Computed values

At the ωB97M-V/SMD//B3LYP-D4 level, the aqueous cleavage of the Si-H bond of SiH(GeH3)2-H (a cluster model of SiGe) by water (helped by NH3) (3 further explicit waters, etchant at 1 mol/L, associative path) (remark: this method missed its lab check; no saddle was found, so a constrained structure stands in for it) shows an electronic energy of the silicon–hydrogen bond cleavage transition state (TS2) referenced to the infinitely separated reactants of 56.7 kJ mol⁻¹.
According to ωB97M-V/SMD//B3LYP-D4, the aqueous InCl$_2$(H$_2$O)-PH$_2$ + OH⁻ reaction (In–P cleavage, InP cluster model) (3 further explicit waters, etchant at 1 mol/L, hydrolysis) (remark: this method missed its lab check; includes the metal's uptake of water; the metal may hold too few waters) has an electronic energy of the indium–phosphorus bond cleavage transition state (TS2) referenced to the infinitely separated reactants of -82.3 kJ mol⁻¹ and an E$_{el}$(product complex) − E$_{el}$(separated reactants) of -83.3 kJ mol⁻¹.
According to ωB97M-V/SMD//B3LYP-D4, the aqueous cleavage of the Ge-Si bond of Ge(OH)3-SiH3 (a cluster model of SiGe) by acid hydrolysis with H3O⁺ (3 further explicit waters, etchant at 1 mol/L, dissociative path) (remark: this method missed its lab check; no saddle was found, so a constrained structure stands in for it; probably too high, as the hydronium must stay beside the bond) has a ΔE(TS2) relative to separated reactants, Ge-O bond formation with H transfer of 129.1 kJ mol⁻¹.
At the ωB97M-V/SMD//B3LYP-D4 level, the aqueous SiH$_2$(GeH$_3$)-GeH$_3$ + OH⁻ reaction (Si–Ge cleavage, SiGe cluster model) (4 further explicit waters, etchant at 1 mol/L, associative path) (remark: this method missed its lab check; no saddle was found, so a constrained structure stands in for it) shows an electronic energy of the silicon–germanium bond cleavage transition state (TS2) referenced to the infinitely separated reactants of -26.3 kJ mol⁻¹.